DFT results

Task: estimate the HSE06 at r2SCAN's lattice result for a substitutional N impurity at the Se site in zincblende zinc monoselenide (tetrahedral T$_d$ center with net charge -1).
Answer: N–Zn separation averaged over 4 neighbours of the defect's nitrogen atom (64-site supercell, single-k-point sampling) 1.968 angstrom